Calculated properties

Compound	Symmetry	Case	Functional	Density of states within about 0.4 eV of the Fermi level [states/eV per atom]
ReMoO6	P4mm	vanadium replacing molybdenum, 1 in 4	DFT-PBE	0.171